* amorphous InGaZnO4 of low density (5.53 g/cm³), O atom (neighbours Ga at 1.87 Å (which has 4 O), Zn at 1.89 Å (4 O), In at 2.06 Å (5 O); 3.23 Å from the defect) at an O vacancy (charge 0; the missing O was bonded to 1 Ga and 3 Zn; nearest metals Zn at 1.7 Å, Ga at 1.8 Å, Zn at 2.2 Å, Zn at 3.3 Å and Zn at 3.5 Å): LAK ΔSCF on r2SCAN geometries (remark: not checked against measurements; a learned potential made the glass) core-electron binding energy shift ΔCEBE of O 1s from the O mean in the defect-free film -0.74 eV